{"compound": "Ba₂Ni₃F₁₀", "space_group": "C2/m, No. 12", "method": "r²SCAN", "max. atomic spin moment m_s [Bohr magnetons]": 1.760}
{"compound": "CdNiCl₄", "space_group": "C2/m, No. 12", "system": "+1.2% axial strain in the [010] direction", "method": "LDA+U", "max. atomic spin moment m_s [Bohr magnetons]": 1.679}